Calculations on trigonal Cu$_2$Mg$_2$Sr$_3$As$_4$ [P-3m1] with WC yield a calculated energy band gap of 0.42 eV.
Calculations on CrC [Fm-3m] with DFT (PBEsol) yield a net spin moment of 0.31 μB/atom.
Calculations on tetragonal NiPtCoCu$_3$ [P4mm] with DFT (r2SCAN) yield a density of states within about 0.2 eV of the Fermi energy of 0.705 states/eV per atom, a spin polarization near the Fermi level of -43.75 % and a largest local spin magnetic moment μ$_{spin}$ of 1.943 Bohr magnetons.
Calculations on Co2PtAl4 [R3m] (R3m order with 75% unlike pairs) with BEEF-vdW (remark: doubtful: it includes the strain energy of another functional's geometry) yield an E$_{form}$ of -0.62 eV atom⁻¹.